Calculated properties

Compound & Space group & Case & Method & Remark & Result \\
\hline
aqueous equilibrium HCl ⇌ Cl⁻ + H⁺ & - & - & r2SCAN-D4/SMD//B3LYP-D4 with no outer waters and a literature proton hydration energy & the same calculation in ωB97M-V/SMD missed its lab check; the method's mean absolute error on like measurements is 3.4 log units & acid dissociation exponent at 25 °C 0.1 \\
tetragonal (P4mm) BaTiO3(001) sandwiched between short-circuited Pt(001) electrodes & - & 17 cation planes thick, ending in BaO, fcc Pt strained to fit the film, abrupt single-domain model, at the interface that the polarization points away from & r2SCAN+rVV10 & not checked against measurements & interlayer spacing between the last cation layer of the film and the first electrode layer 2.67 Å; out-of-plane buckling of the electrode's atomic layer adjacent to the film 0.45 Å; areal Bader charge density of the nearer half of the electrode 0.00 e/nm²; average net Bader charge of the outermost O in the film -1.18 e; largest outward offset of the film's O from its terminal cation layer 0.35 Å \\
PF3/Ir(111) & - & surface cell area 1.03 nm² & RPBE//rev-vdW-DF2 & - & average E_ads at 1.0 adsorbates/nm², negative for exothermic adsorption -1.33 eV; average E_ads at 1.9 adsorbates/nm², negative for exothermic adsorption -1.32 eV; average E_ads at 2.9 adsorbates/nm², negative for exothermic adsorption -1.31 eV; average E_ads at 3.9 adsorbates/nm², negative for exothermic adsorption -1.33 eV; average E_ads at 4.8 adsorbates/nm², negative for exothermic adsorption -0.95 eV; average E_ads at 5.8 adsorbates/nm², negative for exothermic adsorption -0.60 eV \\
the 180° domain wall on (10-10) in wurtzite LiI & - & the zigzag inversion boundary IDB* & HSE06 on r2SCAN+rVV10 geometries & not checked against measurements; small changes of the gap are unreliable & calculated VBM–CBM gap (of a single domain, on the supercell's k-mesh) 5.41 eV; calculated VBM–CBM gap (with the walls, on the supercell's k-mesh) 5.39 eV; valence band edge relative to the single-domain value 0.03 eV; conduction band edge relative to a single domain's 0.00 eV \\
dissociation of adsorbed SiFI into adsorbed SiI and F on Si/Ti-terminated C54 TiSi2(131) (a < b < c setting) & - & - & harmonic transition-state theory on RPBE//rev-vdW-DF2 & - & log10(k1/s⁻¹), forward step, T = 200 °C 11.6; log10(k1/s⁻¹), forward step, T = 300 °C 11.9; log10(k1/s⁻¹), forward step, T = 400 °C 12.0 \\
a-InGaZnO4 obtained at a quenching rate of 3 K ps⁻¹ & - & In atom (with a share of the trapped electrons; neighbours O at 2.06, 2.21, 2.41 and 2.42 Å; nearest metal In at 2.85 Å; 2.13 Å from the defect) at an O vacancy holding one H (charge -1; as H on metal; the missing O was bonded to 2 In, 1 Ga and 1 Zn; nearest metals In at 1.3 Å, In at 2.1 Å, Ga at 2.3 Å, Zn at 2.7 Å and Ga at 3.4 Å) & LAK on r2SCAN geometries & such values missed their lab check, which had only other elements; a learned potential made the glass; metals trap two of the electrons, and in HSE06 such forms are almost never as stable as charge +1; the sign means little, as η is near 1 & C_Q (e²qQ/h) of ¹¹⁵In -366 MHz; electric-field-gradient (EFG) asymmetry η 0.95 \\
indium zinc oxide (amorphous, 2 In per 1 Zn) & - & In atom (bonded to 6 O; 3.68 Å from the defect) at an O vacancy holding two H (charge 0; as two H on metals; the missing O was bonded to 4 In; nearest metals In at 2.1 Å, In at 2.2 Å, In at 2.7 Å, In at 3.0 Å and In at 3.5 Å) & LAK on r2SCAN geometries & such values missed their lab check, which had only other elements; a learned potential made the glass; the structure isn't a minimum in HSE06 & C_Q (e²qQ/h) of ¹¹⁵In -76 MHz \\
NiSi2 & Fm-3m & Ru on Ni's site & DFT (PBEsol) & not checked against measurements & elastic dipole P, with Pij = P δij (positive for expansion of the host) 3.1 eV \\
aqueous-phase H3PO4 attack cleaving the Ti–N linkage of the Ti(OH)3-NHTi(OH)3 cluster representing an oxidized titanium nitride surface & - & explicit solvation by 3 further H2O, 1 mol dm⁻³ etchant, mechanism in which the metal first coordinates the new ligand & r2SCAN-D4/SMD//B3LYP-D4 & this method missed its lab check; includes the metal's uptake of water; the metal may hold too few waters; forms with a further bridge, which can be much lower, were left out & ΔG of the reactant complex vs. separated reactants (25 °C) -30.7 kJ/mol; ΔG‡(TS1) vs. separated reactants (Ti–O formation, 25 °C) -16.2 kJ/mol; relative free energy of the pre-cleavage intermediate carrying a new non-aqua ligand on the metal (25 °C, sum of isolated reactants set to zero) -68.2 kJ/mol; relative free energy of TS2 at 25 °C (Ti-N cleavage, separated reactants taken as zero) -38.2 kJ/mol; Gibbs free energy of the product complex relative to the separated reactants at 25 °C -93.6 kJ/mol \\
wurtzite AlN containing 41.7 at.% scandium relative to total cations & - & (0001) film, biaxial strain ε = -2%, one quasi-random cation arrangement in an Al28Sc20N48 cell & DFT-LDA & not checked against measurements & clamped static relative permittivity perpendicular to the c axis 10.01; ε∥(0) for E ∥ c at fixed strain 13.27 \\
zinc-blende SiC & - & V(Si)–V(C), 3C polytype, charge +1, spin 3/2, about C3v symmetry, nucleus: Si with 4 C at 1.84 to 1.89 Å, 1.84 Å from the atom with the most spin, mean of 6 alike & PBEsol on HSE06 geometries & a state with opposed spins is lower; not HSE06's ground state & spin density integrated over the atom's Voronoi cell 0.016 electrons \\
c-Si & - & F(i)–As(Si), charge +1, spin 1/2, about Cs symmetry, nucleus: Si with 4 Si at 2.34 to 2.36 Å, 5.51 Å from the atom with the most spin, mean of 2 alike & HSE06 hybrid DFT & this charge is never the stable one; probably depends on the cell's size & spin density integrated over the atom's Voronoi cell 0.012 electrons; integrated s spin density inside the atomic PAW sphere 0.003 electrons; p contribution to the site's PAW-sphere spin magnetisation 0.004 electrons \\
gas-phase dissociative ionization e⁻ + ZnCl2(py) → ZnCl2 + pyridine⁺ + 2 e⁻ & - & py: pyridine & r2SCAN-D4//ωB97X-D3(BJ) & not checked against measurements & 0 K thermochemical threshold energy 9.95 eV \\
cyclo[CH(SiI3)CHCHCHCH](ads) → cyclo[CH(SiI2)CHCHCHCH](ads) + I(ads) on the Ni-terminated (100) surface of δ-Ni2Si, indexed with b < a < c & - & - & harmonic transition-state theory on RPBE//rev-vdW-DF2 & - & log10(k1/s⁻¹), forward step, T = 200 °C 11.6; log10(k1/s⁻¹), forward step, T = 300 °C 11.8; log10(k1/s⁻¹), forward step, T = 400 °C 11.9; common logarithm of the rate constant of the back reaction in s⁻¹ per site, at 300 °C and unit coverages -6.7; log10 of the reactive uptake coefficient per gas-surface collision at T = 300 °C -2.8 \\
periodic stack of TiO2 and HfO2 (110) layers sharing one rutile lattice & - & 2/1 cation-plane stacking, zero stress, P-1 symmetry & DD-PBE0 on r2SCAN+rVV10 geometries & not checked against measurements; the rutile cell can't hold a distortion that may lower it & calculated VBM–CBM gap 3.71 eV \\
Ti at the Ir(111)/β-Si3N4(0001) coincidence interface & - & one solute per 1.60 nm² of interface, lattice-matched at 25:3 surface cells with a 30° twist, mismatch strain of 3.2% and 3.2% taken up by Si3N4 & DFT (PBEsol) & the same calculation in r2SCAN missed its lab check; an idealized interface, with no sites tried inside the Si3N4; includes a transfer of charge that parted faces wouldn't have & Rice-Wang change in work of separation per solute atom, solute on the Si3N4 fracture surface (negative if embrittling) 2.18 eV \\
surface decomposition of MoO2Br* to MoO2* + Br* on the Si termination of Mo3Si(110) & - & - & r2SCAN+rVV10//rev-vdW-DF2 & this method puts whole depositions too far uphill & energy of reaction with all species adsorbed separately -0.05 eV \\
ZnO (P63mc) with F on 2.78% of the O sites (1.2×10²¹ cm⁻³) & - & periodic array of neutral dopants, at the undoped r2SCAN lattice, no spin-orbit coupling & HSE06 on r2SCAN geometries & not checked against measurements & root-mean-square matrix element for electron scattering by dopants, multiplied by the cell volume, at wavevector transfer 0.60 Å⁻¹ and 1.05 eV from the band edge 41 eV Å³ \\
alpha-Al2O3 & R-3c & interstitial H, charge 0, spin 1/2, about S6 symmetry, nucleus: Al with 6 O at 1.89 to 1.97 Å and 1 H at 1.93 Å, 1.93 Å from the atom with the most spin, mean of 2 alike & r2SCAN on HSE06 geometries & this charge is never the stable one; the isotropic part lacks core polarization & ²⁷Al isotropic hyperfine coupling constant -27.7 MHz; b(²⁷Al) = (A∥ − A_iso)/2 2.69 MHz \\
gaseous C2H3⁻ & - & singlet, anion of: vinyl radical & ωB97X-D3(BJ) & - & vibrational zero-point energy 0.981 eV; lowest vibrational frequency in the harmonic approximation 878 cm^-1; highest harmonic frequency 3005 cm^-1 \\
amorphous In-Ga-Zn oxide (In:Ga:Zn = 2:1:3) & - & O atom (bonded to 3 In and 1 Zn; 2.80 Å from the defect) at an O vacancy holding one H (charge +1; as H on metal; the missing O was bonded to 2 In and 1 Zn; nearest metals Zn at 1.8 Å, In at 2.0 Å, In at 2.3 Å, In at 3.3 Å and Zn at 3.5 Å) & r2SCAN meta-GGA & not checked against measurements; a learned potential made the glass; without the cell's charged background, about 0.2 eV higher per unit of positive charge; with the core hole its sign may differ & initial-state chemical shift of the O 1s binding energy from its mean in the defect-free film -0.01 eV; defect-induced initial-state shift in the O 1s binding energy of the same atom 0.18 eV \\
the gas-phase reaction B(nPr)3 → BH(nPr)2 + propene & - & - & transition-state theory on CCSD(T)//ωB97M-V & not checked against measurements & log10[k∞(200 °C)/s⁻¹] -1.0; log10[k∞(300 °C)/s⁻¹] 1.4; log10[k∞(400 °C)/s⁻¹] 3.1 \\
AlN with 16.7% cation-site Yb doping in the layered-hexagonal (h-BN-type) phase, layers held planar & - & no applied stress, one SQS realization with cell contents Al40Yb8N48 & HSE06 on r2SCAN+rVV10 geometries & this method missed its lab check; 4f levels left out & calculated VBM–CBM gap (counting any defect levels) 3.52 eV \\
Pca2₁ Hf0.5Zr0.5O2 with 6.25% Ti on the cation sites & - & (111) film, biaxial strain ε = -1%, one quasi-random cation arrangement in a Hf15Zr15Ti2O64 cell & r2SCAN meta-GGA & not checked against measurements & calculated VBM–CBM gap (counting any defect levels) 3.42 eV \\